[HSE06 on r²SCAN geometries] amorphous In-Ga-Zn oxide (In:Ga:Zn = 2:1:1), O atom (bonded to 2 In, 1 Ga and 1 Zn; 3.50 Å from the defect) at interstitial H (charge -1; as a hydroxyl; nearest metals Ga at 2.5 Å, Ga at 2.6 Å, In at 2.7 Å, In at 2.7 Å and In at 2.8 Å) (remark: such values missed their lab check; a learned potential made the glass; metals trap two of the electrons, and in HSE06 such forms are almost never as stable as charge +1; includes a lasting rearrangement of the glass): ¹⁷O C_Q = -2.95 MHz